| Crystal | Symmetry | System | Method | Remark | Density of electronic states g(E) within roughly 0.4 eV on either side of the Fermi level [states/eV per atom] |
|---|---|---|---|---|---|
| W2ZrN3 | P3m1 | on the lattice of W2MoN3 | r2SCAN+D3(BJ)+SOC | - | 0.441 |
| tantalum zirconium nitride (Ta2ZrN3) | P-6m2 | - | DFT (PBEsol) | - | 0.367 |
| Fe2SiO4 | Fmm2 | - | DFT (PBE) | doubtful | 0.451 |
| Sc-Zr-Al compound ScZr3Al12 | P4mm | - | r2SCAN meta-GGA | - | 0.262 |